Calculated properties

We ran LDA on the (11-20) surface of ordered In0.4Ga0.2Al0.4P (R3m, rhombohedral) (4.0 Å film) and found that its E_vac − E_VBM is 5.90 eV.
When the (010) surface of Sb2SeTe2 (Cm, monoclinic) (8.4 Å film) is calculated with PBE, the E_vac − E_VBM is 4.93 eV.
We ran PBE on the (010) surface of Nb2O5 (niobia) (Pmmn, orthorhombic) (12.9 Å film) and found that its E_vac − E_VBM is 5.89 eV. Experiment gives Nb2O5 (phase not stated) an ionisation energy of 7.79 eV.
When the (100) surface of In2ScN3 (Cmc21, orthorhombic) (10.7 Å film) is calculated with r2SCAN, the E_vac − E_VBM is 5.60 eV.